First-principles data

With rev-vdW-DF2//r2SCAN+rVV10, we obtain for Et2S adsorbed on α-cristobalite SiO2(101) with 4.9 single silanols per nm² (molecular adsorption, coverage 0.61 nm⁻²) (remark: the same calculation in r2SCAN+rVV10 missed its lab check) an adsorption energy (negative if bound) of -0.71 eV.